First-principles data

[MACE-MPA-0+D3(BJ) (machine-learned potential)] In₆SSe₂Te₃ (space group Cm), +3.38% shear strain between [010] and [001]: strain energy = 0.806 meV/atom, shear component of the stress tensor = 0.245 GPa
[LDA] O₅SbTa (space group I4mm): enthalpy of formation = -2.1 eV/atom